Calculated properties

We ran DFT (r2SCAN) on W (bcc) sigma-5 (210)[001] symmetric tilt boundary containing Ti (one impurity atom per 0.90 nm²) (remark: not checked against measurements) and found that its ΔE_seg,FS from substitutional bulk W, minimum-energy site on either fracture surface, negative if bound is -0.78 eV.